the (11-20) As2HfLa surface (space group R-3m) (slab thickness = 10.0 Å) was studied in r²SCAN, where its calculated band-gap energy equals 0.00 eV.
Within GGA-PBEsol, AlGaIn10P12 (space group Cm) is found to have an average electron effective mass of 0.07 m_e.
A neutral Cr-on-Fe antisite in Mo2Cr3Fe (space group R-3m) (24-atom cell) was studied in GGA-PBEsol, where its mean radial shift ⟨Δr⟩ of the defect's first neighbours (negative if inward) equals 0.006 Å and its maximum atomic displacement in the host lattice equals 0.015 Å.
Within r2SCAN+rVV10, Nb2O6Sn (space group C2/m) (remark: doubtful: it includes the strain energy of another functional's geometry) is found to have a heat of formation of -2.44 eV/atom.
A neutral vacancy on the sulfur sublattice in Pb6S2Se3Te (space group P-1) (36-atom simulation cell) was studied in HSE06, where its calculated width of the largest electronic gap close to EF equals 0.544 eV and its calculated energy gap between occupied and unoccupied states equals 0.544 eV.
Ge5NbSi3Ti3 (space group P2) was studied in rSCAN, where its density of states N(E) averaged over approximately EF ± 0.4 eV equals 0.297 states/eV per atom.
SbTeSe (space group P-1) was studied in GGA-PBEsol (remark: doubtful: the k-mesh, or the interpolation on it, may be too coarse), where its isotropic shear modulus μ (Hill approximation) equals 11.62 GPa and its aggregate Young's modulus Y (VRH) equals 29.84 GPa.
Al2CuIr2MnZr2 (space group P-4m2) was studied in LDA, where its density of states N(E) averaged over approximately EF ± 0.4 eV equals 0.524 states/eV per atom.
A neutral vacancy on the rhodium sublattice in GaLi2Rh (space group F-43m) (32-atom supercell, referenced to the pure elements) was studied in SCAN+rVV10 (remark: doubtful: the cell isn't fully relaxed), where its formation energy E_f equals 1.35 eV.
Within r²SCAN, a neutral vacancy on the nickel sublattice in NiRh (space group I41/amd) (36-atom simulation cell) is found to have a mean radial shift ⟨Δr⟩ of the defect's first neighbours (negative if inward) of -0.028 Å and a maximum atomic displacement in the host lattice of 0.038 Å.
Within optB88-vdW, GeIn4O2Si (space group C2) (remark: doubtful: the average over energy may be far from the value at the Fermi level itself, and can even change the other way) is found to have a density of states N(E) averaged over approximately EF ± 0.4 eV of 0.148 states/eV per atom.
Within r2SCAN+rVV10, lithium incorporated on the aluminum sublattice in α-AlC2Ti3 (1/8 substitution) is found to have a density of states N(E) averaged over approximately EF ± 0.4 eV of 0.360 states/eV per atom.